First-principles data

r²SCAN-D4//ωB97X-D3(BJ) run on gas-phase DEA channel Co(SiCl3)(CO)3 + e⁻ → Co(SiCl3)(CO)2⁻ + CO (remark: not checked against measurements; the double hybrid and the other functionals disagree) finished: thermochemical threshold energy at 0 K = -0.84 eV